r2SCAN gives Y3Mg3PtZn2 intermetallic in P-62m, hexagonal a plasma energy ħω_p of 3.33 eV, a root mean square (RMS) electron velocity on the Fermi surface of 2.92 ×10⁵ m/s, a figure of merit ρ0λ of 15.0 ×10⁻¹⁶ Ω m², a smallest intraband plasma frequency of 2.68 eV, a maximum Drude plasma frequency of 4.35 eV and a figure of merit ρλ along the optimal transport axis of 8.83 ×10⁻¹⁶ Ω m².
r2SCAN gives lanthanum copper phosphide (LaCuP2) in P4/nmm, tetragonal a plasma energy ħω_p of 4.95 eV, a root mean square (RMS) electron velocity on the Fermi surface of 9.35 ×10⁵ m/s, a figure of merit ρ0λ of 20.8 ×10⁻¹⁶ Ω m², a smallest intraband plasma frequency of 0.90 eV, a maximum Drude plasma frequency of 6.03 eV and a figure of merit ρλ along the optimal transport axis of 14.1 ×10⁻¹⁶ Ω m².
r2SCAN gives FePt2 intermetallic in I4/mmm, tetragonal a plasma energy ħω_p of 7.11 eV, a root mean square (RMS) electron velocity on the Fermi surface of 7.00 ×10⁵ m/s, a figure of merit ρ0λ of 7.69 ×10⁻¹⁶ Ω m², a smallest intraband plasma frequency of 5.55 eV, a maximum Drude plasma frequency of 7.77 eV and a figure of merit ρλ along the optimal transport axis of 6.14 ×10⁻¹⁶ Ω m².
r2SCAN gives TiFe4Ni15 intermetallic in P4/mmm, tetragonal a plasma energy ħω_p of 3.82 eV, a root mean square (RMS) electron velocity on the Fermi surface of 3.20 ×10⁵ m/s, a figure of merit ρ0λ of 14.9 ×10⁻¹⁶ Ω m², a smallest intraband plasma frequency of 2.86 eV, a maximum Drude plasma frequency of 4.22 eV and a figure of merit ρλ along the optimal transport axis of 12.3 ×10⁻¹⁶ Ω m².
r2SCAN gives lithium iridium germanide (Li6Ir2Ge) in R-3m, rhombohedral a plasma energy ħω_p of 5.34 eV, a root mean square (RMS) electron velocity on the Fermi surface of 6.29 ×10⁵ m/s, a figure of merit ρ0λ of 11.5 ×10⁻¹⁶ Ω m², a smallest intraband plasma frequency of 2.70 eV, a maximum Drude plasma frequency of 8.43 eV and a figure of merit ρλ along the optimal transport axis of 4.81 ×10⁻¹⁶ Ω m².
r2SCAN gives Ca2Pt4ZnAl3 intermetallic in P-4m2, tetragonal a plasma energy ħω_p of 4.07 eV, a root mean square (RMS) electron velocity on the Fermi surface of 5.69 ×10⁵ m/s, a figure of merit ρ0λ of 17.7 ×10⁻¹⁶ Ω m², a smallest intraband plasma frequency of 3.74 eV, a maximum Drude plasma frequency of 4.22 eV and a figure of merit ρλ along the optimal transport axis of 15.6 ×10⁻¹⁶ Ω m².
r2SCAN gives MgPd3Au3 intermetallic in P6_3/m, hexagonal a plasma energy ħω_p of 4.65 eV, a root mean square (RMS) electron velocity on the Fermi surface of 6.19 ×10⁵ m/s, a figure of merit ρ0λ of 16.5 ×10⁻¹⁶ Ω m², a smallest intraband plasma frequency of 3.88 eV, a maximum Drude plasma frequency of 5.90 eV and a figure of merit ρλ along the optimal transport axis of 11.9 ×10⁻¹⁶ Ω m².
r2SCAN predicts that CuAgZn5 intermetallic in P4/mmm, tetragonal has a plasma energy ħω_p of 8.82 eV, a root mean square (RMS) electron velocity on the Fermi surface of 12.8 ×10⁵ m/s, a figure of merit ρ0λ of 8.31 ×10⁻¹⁶ Ω m², a smallest intraband plasma frequency of 8.36 eV, a maximum Drude plasma frequency of 9.05 eV and a figure of merit ρλ along the optimal transport axis of 7.94 ×10⁻¹⁶ Ω m².
r2SCAN gives manganese boride (Mn3B) in I-4, tetragonal a plasma energy ħω_p of 1.05 eV, a root mean square (RMS) electron velocity on the Fermi surface of 1.07 ×10⁵ m/s and a figure of merit ρ0λ of 50.9 ×10⁻¹⁶ Ω m².
r2SCAN gives Sc2Ga intermetallic in P6_3/mmc, hexagonal a plasma energy ħω_p of 2.82 eV, a root mean square (RMS) electron velocity on the Fermi surface of 2.74 ×10⁵ m/s, a figure of merit ρ0λ of 18.6 ×10⁻¹⁶ Ω m², a smallest intraband plasma frequency of 2.50 eV, a maximum Drude plasma frequency of 3.37 eV and a figure of merit ρλ along the optimal transport axis of 13.6 ×10⁻¹⁶ Ω m².
r2SCAN gives Dy2CoGa8 intermetallic in P4/mmm, tetragonal a plasma energy ħω_p of 5.10 eV, a root mean square (RMS) electron velocity on the Fermi surface of 7.23 ×10⁵ m/s, a figure of merit ρ0λ of 14.6 ×10⁻¹⁶ Ω m², a smallest intraband plasma frequency of 3.37 eV, a maximum Drude plasma frequency of 5.77 eV and a figure of merit ρλ along the optimal transport axis of 11.7 ×10⁻¹⁶ Ω m².
r2SCAN+rVV10 gives gallium vanadium telluride (GaV2Te4) in C2/m, monoclinic a plasma energy ħω_p of 1.84 eV, a root mean square (RMS) electron velocity on the Fermi surface of 3.12 ×10⁵ m/s, a figure of merit ρ0λ of 49.6 ×10⁻¹⁶ Ω m², a smallest intraband plasma frequency of 1.10 eV, a maximum Drude plasma frequency of 2.47 eV and a figure of merit ρλ along the optimal transport axis of 30.3 ×10⁻¹⁶ Ω m².
r2SCAN predicts that palladium zinc silicide (Pd5ZnSi) in P4/mmm, tetragonal has a plasma energy ħω_p of 5.63 eV, a root mean square (RMS) electron velocity on the Fermi surface of 7.17 ×10⁵ m/s, a figure of merit ρ0λ of 11.8 ×10⁻¹⁶ Ω m², a smallest intraband plasma frequency of 5.38 eV, a maximum Drude plasma frequency of 6.09 eV and a figure of merit ρλ along the optimal transport axis of 9.31 ×10⁻¹⁶ Ω m².
r2SCAN gives TbMo6Se8 Chevrel phase a plasma energy ħω_p of 1.24 eV, a root mean square (RMS) electron velocity on the Fermi surface of 1.51 ×10⁵ m/s, a figure of merit ρ0λ of 51.7 ×10⁻¹⁶ Ω m², a smallest intraband plasma frequency of 0.86 eV, a maximum Drude plasma frequency of 1.77 eV and a figure of merit ρλ along the optimal transport axis of 25.8 ×10⁻¹⁶ Ω m².
r2SCAN predicts that MgInSn3 intermetallic in Ama2, orthorhombic has a plasma energy ħω_p of 3.05 eV, a root mean square (RMS) electron velocity on the Fermi surface of 5.37 ×10⁵ m/s, a figure of merit ρ0λ of 30.7 ×10⁻¹⁶ Ω m², a smallest intraband plasma frequency of 1.96 eV, a maximum Drude plasma frequency of 4.06 eV and a figure of merit ρλ along the optimal transport axis of 18.5 ×10⁻¹⁶ Ω m².
r2SCAN gives Zr2TiPd9 intermetallic in P4/mmm, tetragonal a plasma energy ħω_p of 2.34 eV, a root mean square (RMS) electron velocity on the Fermi surface of 4.21 ×10⁵ m/s, a figure of merit ρ0λ of 48.8 ×10⁻¹⁶ Ω m², a smallest intraband plasma frequency of 1.80 eV, a maximum Drude plasma frequency of 2.57 eV and a figure of merit ρλ along the optimal transport axis of 39.9 ×10⁻¹⁶ Ω m².
r2SCAN predicts that Ti5Al2C2N in R-3m, rhombohedral has a plasma energy ħω_p of 2.96 eV, a root mean square (RMS) electron velocity on the Fermi surface of 3.28 ×10⁵ m/s, a figure of merit ρ0λ of 20.5 ×10⁻¹⁶ Ω m², a smallest intraband plasma frequency of 1.92 eV, a maximum Drude plasma frequency of 3.36 eV and a figure of merit ρλ along the optimal transport axis of 16.1 ×10⁻¹⁶ Ω m².
r2SCAN+rVV10 predicts that hafnium telluride (Hf2Te3) in P-1, triclinic has a plasma energy ħω_p of 1.91 eV, a root mean square (RMS) electron velocity on the Fermi surface of 2.87 ×10⁵ m/s, a figure of merit ρ0λ of 41.4 ×10⁻¹⁶ Ω m², a smallest intraband plasma frequency of 1.40 eV, a maximum Drude plasma frequency of 2.23 eV and a figure of merit ρλ along the optimal transport axis of 30.9 ×10⁻¹⁶ Ω m².
r2SCAN gives Ca2Zn4Ga3Al intermetallic in P-4m2, tetragonal a plasma energy ħω_p of 5.99 eV, a root mean square (RMS) electron velocity on the Fermi surface of 8.77 ×10⁵ m/s, a figure of merit ρ0λ of 12.4 ×10⁻¹⁶ Ω m², a smallest intraband plasma frequency of 5.54 eV, a maximum Drude plasma frequency of 6.20 eV and a figure of merit ρλ along the optimal transport axis of 11.5 ×10⁻¹⁶ Ω m².
r2SCAN predicts that silver manganese tantalum sulfide (Ag2Mn2TaS6) in C2/m, monoclinic has a plasma energy ħω_p of 1.05 eV, a root mean square (RMS) electron velocity on the Fermi surface of 1.99 ×10⁵ m/s, a figure of merit ρ0λ of 96.5 ×10⁻¹⁶ Ω m², a smallest intraband plasma frequency of 0.59 eV, a maximum Drude plasma frequency of 1.41 eV and a figure of merit ρλ along the optimal transport axis of 60.2 ×10⁻¹⁶ Ω m².
r2SCAN gives TaPt8Ga2 intermetallic in C2/m, monoclinic a plasma energy ħω_p of 3.07 eV, a root mean square (RMS) electron velocity on the Fermi surface of 2.84 ×10⁵ m/s, a figure of merit ρ0λ of 16.7 ×10⁻¹⁶ Ω m², a smallest intraband plasma frequency of 2.81 eV, a maximum Drude plasma frequency of 3.25 eV and a figure of merit ρλ along the optimal transport axis of 14.8 ×10⁻¹⁶ Ω m².
r2SCAN gives Rh4CuAl3 in Pmmm a plasma energy ħω_p of 4.24 eV, a root mean square (RMS) electron velocity on the Fermi surface of 4.55 ×10⁵ m/s, a figure of merit ρ0λ of 13.6 ×10⁻¹⁶ Ω m², a smallest intraband plasma frequency of 4.06 eV, a maximum Drude plasma frequency of 4.46 eV and a figure of merit ρλ along the optimal transport axis of 11.7 ×10⁻¹⁶ Ω m².
r2SCAN+rVV10 predicts that hafnium telluride (HfTe3) in P2_1/m, monoclinic has a plasma energy ħω_p of 3.61 eV, a root mean square (RMS) electron velocity on the Fermi surface of 6.90 ×10⁵ m/s, a figure of merit ρ0λ of 30.0 ×10⁻¹⁶ Ω m², a smallest intraband plasma frequency of 0.79 eV, a maximum Drude plasma frequency of 5.77 eV and a figure of merit ρλ along the optimal transport axis of 13.7 ×10⁻¹⁶ Ω m².
r2SCAN gives Ag5Zn intermetallic in R-3c, rhombohedral a plasma energy ħω_p of 7.85 eV, a root mean square (RMS) electron velocity on the Fermi surface of 12.3 ×10⁵ m/s, a figure of merit ρ0λ of 10.2 ×10⁻¹⁶ Ω m², a smallest intraband plasma frequency of 7.76 eV, a maximum Drude plasma frequency of 8.02 eV and a figure of merit ρλ along the optimal transport axis of 10.1 ×10⁻¹⁶ Ω m².